Formula	System	Functional	Remark	ΔIIR gained per cell (equal-height single line) [km/mol]
α-cristobalite SiO2(101) with a single-silanol density of 4.9 nm⁻²	gain peak (mostly the symmetric C-H stretch of CH3 bonded to C) in the infrared difference spectrum (after less before, reacting groups only, field normal to the surface, 20 cm-1 line width) of the step O-H* + Hf(OiPr)4 → O-Hf(OiPr)3* + iPrOH, lateral cell size 1.6 nm²	r2SCAN+rVV10	not checked against measurements; the product may have lower forms	22